DFT results

AuPAs (space group P3m1) by DFT-r2SCAN -> lowest optical phonon frequency at Γ (imaginary shown as negative) 119.7 cm^-1
ScCu4Cd (space group F-43m) by PET-MAD-S 1.6 (machine-learned potential) -> lowest optical phonon frequency at Γ (imaginary shown as negative) 117.8 cm^-1
AgBeAs (space group P63/mmc) by BEEF-vdW -> lowest optical phonon frequency at Γ (imaginary shown as negative) -44.29 cm^-1
Pb₅SrTe₆ (space group C2/m), biaxially strained by +4.5% in the (010) plane, cell otherwise fixed by DFT-PBEsol -> lowest optical phonon frequency at Γ (imaginary shown as negative) -38.68 cm^-1
LaPt2Zn2 (space group P4/mmm) by DFT-r2SCAN -> lowest optical phonon frequency at Γ (imaginary shown as negative) 69.07 cm^-1, phonon contribution to the basal-plane electrical resistivity at 300 K 16.03 μΩ cm, phonon-induced electrical resistivity in the c direction at 300 K 41.24 μΩ cm, electron-phonon interaction constant lambda 0.516, 300 K electron mean free path 6.625 nm
R-niobium pentoxide (space group C2/m), uniaxial [001] strain of -3%, laterally clamped by DFT-HSE06 (remark: doubtful) -> lowest optical phonon frequency at Γ (imaginary shown as negative) 111.9 cm^-1
AuTa (space group Cmcm), using the TaPt cell parameters by HSE12s -> lowest optical phonon frequency at Γ (imaginary shown as negative) 60.26 cm^-1
ZnCu₂Br₄ (space group I-42m) by vdW-DF-cx -> lowest optical phonon frequency at Γ (imaginary shown as negative) 29.92 cm^-1
Bi₂Sr₂O₂S₃ (space group C2/m) by MACE-MPA-0+D3(BJ) (machine-learned potential) -> lowest optical phonon frequency at Γ (imaginary shown as negative) 55.99 cm^-1
TaNa₃Se₄ (space group I-42m), external pressure of 3 GPa by DFT-PBEsol -> lowest optical phonon frequency at Γ (imaginary shown as negative) -29.60 cm^-1, average high-frequency dielectric constant 4.201, polarization-averaged long-wavelength refractive index 2.050, linear birefringence (e-ray index minus o-ray index) -0.021
AgNa₃I₃Br (space group Pm-3m) by SevenNet-0 (machine-learned potential) -> lowest optical phonon frequency at Γ (imaginary shown as negative) -43.39 cm^-1
PtIr₃Mo₄ (space group Cmm2) by PET-OMat-S (machine-learned potential) -> lowest optical phonon frequency at Γ (imaginary shown as negative) 103.5 cm^-1